First-principles data

HSE06@PBE gives rutile GeO2(101) in P42/mnm (film 9.6 angstroms in thickness) an electron affinity of 5.9 eV.
PBE+U predicts that Be3ZnS2Se2 in R3m has a mean electron effective mass of 0.38 m_e.